Q: What does HSE06 ΔSCF on r2SCAN geometries give for a vacancy of O next to interstitial H in α-quartz GeO2 (space group P3121) (charge +1, atom: O with 1 H at 1.01 Å and 2 Ge at 1.87 to 1.95 Å, 1.0 Å from the defect) (remark: such values missed their lab check)?
A: The core-level O 1s binding-energy shift (relative to the perfect crystal) is 2.59 eV.